ReOF4 (space group #15), (001) slab, terminated by F (out of ReF2), with O, F, Re, 2 F, F, F, ReF (out of ReF2), F, O, O, F, ReF2, O, F, F, Re, F, 2 F, 2 F, F, Re, F, F, O, ReF2 and F beneath by r2SCAN+rVV10 -> moment within spheres of topmost atoms (Re) 0.34 μB
NaEuAsS4 (space group Ama2), (120) surface, ending in half a plane of S over half a plane of EuS2, half a plane of S and As by DFT-r2SCAN -> moment within spheres of topmost atoms (Eu) 6.60 μB
BaFe4InO7 (space group P21), (001) surface, ending in O over Fe, O and Fe by r2SCAN+U -> moment within spheres of topmost atoms (Fe) 3.14 μB
KCrF3 (space group #12), (021) slab, terminated by 2 F, with F beneath by r2SCAN+U -> moment within spheres of topmost atoms (Cr) 2.96 μB
rock-salt MnO (space group Fm-3m), (210) surface, ending in MnO over MnO by r2SCAN+U -> moment within spheres of topmost atoms (Mn) 4.03 μB
Laves phase U2Fe3Ge (space group P63/mmc), (10-10) surface, ending in half a plane of Ge over 2 Fe by DFT-r2SCAN -> moment within spheres of topmost atoms (Fe) 2.55 μB, moment within spheres of topmost atoms (U) 2.40 μB
InAlVF6 (space group #149), (11-20) slab, F-terminated, with F beneath by r2SCAN+U -> moment within spheres of topmost atoms (V) 2.15 μB
NiGaCr4S8 (space group #216), (110) slab, terminated by S (out of CrS2), with CrS (out of CrS2), NiGaCr2S4 and CrS2 beneath by DFT-r2SCAN -> moment within spheres of topmost atoms (Cr) 2.66 μB, moment within spheres of topmost atoms (Ni) 0.80 μB
NbCo2B (space group P21/c), (011) surface, ending in B over Co by DFT-r2SCAN -> moment within spheres of topmost atoms (Co) 1.45 μB
Mg3MoN3 (space group #63), (001) slab, Mg3MoN3-terminated, with Mg3MoN3 beneath by DFT-r2SCAN -> moment within spheres of topmost atoms (Mo) 0.36 μB
GdFeO3-type BiMnO3, (001) slab, terminated by 2 O, with O beneath by DFT-r2SCAN -> moment within spheres of topmost atoms (Mn) 3.23 μB
V2Pd3 (space group #139), (103) slab, terminated by half a plane of Pd, with V, Pd and Pd beneath by DFT-r2SCAN -> moment within spheres of topmost atoms (V) 2.17 μB